Computed values

Crystal  Space group  Case  Theory  Remark  Result
HfZrS4  -  sheet, -1% biaxial strain in its plane  GGA-PBEsol  -  average distance from each atom to its closest neighbor 2.529 angstrom; thickness t measured between outermost atomic centres 2.941 angstrom; minimum distance from S to its nearest neighbors 2.523 angstrom; longest S bond length in the first coordination shell 2.542 angstrom
SiGe  I-4m2  -  GGA-PBEsol  doubtful  average distance from each atom to its closest neighbor 2.570 angstrom
Mg3CdZn2O6  Cm, No. 8  ε_biax = +2.4% in the (001) plane, all other strains zero  GGA-PBEsol  -  average distance from each atom to its closest neighbor 2.015 angstrom; minimum distance from Mg to its nearest neighbors 1.970 angstrom; longest Mg bond length in the first coordination shell 2.045 angstrom
t-zirconium(IV) oxide  -  -  r²SCAN  doubtful  average distance from each atom to its closest neighbor 2.074 angstrom
La4N2Se3  Pnnm, No. 58  at the lattice parameters of La4N2S3  GGA-PBE  -  average distance from each atom to its closest neighbor 2.567 angstrom; d_avg (Se site to first-shell neighbours) 3.019 angstrom
FePd (iron palladium)  R-3m, No. 166  ε_biax = -3% in the (10-10) plane, all other strains zero  GGA-PBE  -  average distance from each atom to its closest neighbor 2.613 angstrom; minimum distance from Fe to its nearest neighbors 2.613 angstrom; longest Fe bond length in the first coordination shell 2.708 angstrom
ZrNbO4  P21212, No. 18  at the lattice parameters of ZrTiO4  r²SCAN  -  average distance from each atom to its closest neighbor 1.968 angstrom; average of the 6 shortest interatomic distances from the Nb site 2.024 angstrom
HgZn2SeTe2  P3m1, No. 156  ε_biax = -3.6% in the (0001) plane, all other strains zero  GGA-PBEsol  -  average distance from each atom to its closest neighbor 2.521 angstrom; minimum distance from Te to its nearest neighbors 2.560 angstrom; longest Te bond length in the first coordination shell 2.725 angstrom
K2S2O4ClF  Pm  -3% uniaxial strain along [100], other dimensions held  GGA-PBEsol  -  average distance from each atom to its closest neighbor 1.884 angstrom; minimum distance from Cl to its nearest neighbors 2.503 angstrom; longest Cl bond length in the first coordination shell 2.529 angstrom
GeSSe  -  two-dimensional (2D) nanosheet, biaxial in-plane strain ε = -1%  GGA-PBEsol  -  average distance from each atom to its closest neighbor 2.454 angstrom; thickness t measured between outermost atomic centres 2.929 angstrom; minimum distance from Ge to its nearest neighbors 2.419 angstrom; longest Ge bond length in the first coordination shell 2.522 angstrom
ordered MoSe1.5Te0.5  Pmm2, No. 25  ε_biax = -2.25% in the (010) plane, all other strains zero  PBE+D3(BJ)  -  average distance from each atom to its closest neighbor 2.545 angstrom; minimum distance from Se to its nearest neighbors 2.512 angstrom; longest Se bond length in the first coordination shell 2.526 angstrom
ordered Zr0.5Hf0.5O2  P-4m2, No. 115  at the lattice parameters of ZrTiO4  GGA-PBE  -  average distance from each atom to its closest neighbor 2.052 angstrom; average of the 4 shortest interatomic distances from the Hf site 2.052 angstrom
BaMnO3 (barium manganese trioxide)  R3m, No. 160  ε_biax = +4.5% in the (0001) plane, all other strains zero  r²SCAN  -  average distance from each atom to its closest neighbor 2.126 angstrom; minimum distance from Ba to its nearest neighbors 2.913 angstrom; longest Ba bond length in the first coordination shell 3.067 angstrom
Ga2Ta3  P4/mbm, No. 127  at the lattice parameters of Be2Ta3  GGA-PBEsol  -  average distance from each atom to its closest neighbor 2.409 angstrom; d_avg (Ga site to first-shell neighbours) 2.287 angstrom
ZnIn2S4 (zinc thioindate)  -  two-dimensional (2D) nanosheet, uniaxial strain of -1.5% parallel to the shortest primitive vector  LDA  -  average distance from each atom to its closest neighbor 2.387 angstrom; thickness t measured between outermost atomic centres 9.317 angstrom; minimum distance from In to its nearest neighbors 2.384 angstrom; longest In bond length in the first coordination shell 2.729 angstrom; in-plane transverse strain 0.798 %
InAl5N6  Cm, No. 8  ε_biax = +2.4% in the (100) plane, all other strains zero  r²SCAN  -  average distance from each atom to its closest neighbor 1.930 angstrom; minimum distance from In to its nearest neighbors 2.116 angstrom; longest In bond length in the first coordination shell 2.155 angstrom